According to GGA-PBEsol, Ni<sub>3</sub>Al<sub>4</sub> [No. 8] has an average distance from the Ni site to its first coordination shell of 2.597 Å.